crystal	symmetry	system	method	remark	result
bixbyite In2O3	Ia-3	C on O's site, net spin 0 μB at charge +6 and 1 μB at charge +5	r2SCAN	it has rearranged away from the named sites; one charge is never the lowest (negative U); an unsure charge correction; the host also self-traps holes; such barriers missed their lab check, and real ones can be far lower	classical thermal barrier for hole capture from the 1D configuration-coordinate model, starting charge state +5 0.00 eV
interstitial Zn near the a-HfO2/a-In3GaZn2O8 interface	-	2.7 Å into the amorphous In3GaZn2O8 from interface 2, bonded to 4 O at charge +2, Fermi level at the VBM of amorphous In3GaZn2O8, against hcp Zn	r2SCAN	one site in one model; not checked against measurements	ΔHf (q = +2) -3.31 eV